PBEsol on HSE06 geometries gives Mn on Ga's site next to O on N's site in wurtzite GaN (space group P63mc) (charge +1, spin 2, about Cs symmetry, nucleus: Mn with 3 N at 1.93 to 1.94 Å and 1 O at 2.15 Å, part of the defect and with the most spin) (remark: transition-metal guests' couplings missed their lab check; the orbital term is left out, and may be large) an isotropic part of the manganese-55 hyperfine interaction of -52.8 MHz and an axial hyperfine constant b(⁵⁵Mn) (A∥ = A_iso + 2b) of 22.0 MHz.